First-principles data

gaseous SrCl2, name: strontium dichloride | ωB97X-D3(BJ) | center-to-ligand Sr-Cl separation: 2.600 angstrom | Cl-Sr-Cl bond angle: 150 degrees
gaseous SrCl⁺, singlet, cation of: strontium monochloride | ωB97X-D3(BJ) | d(Sr–Cl): 2.454 angstrom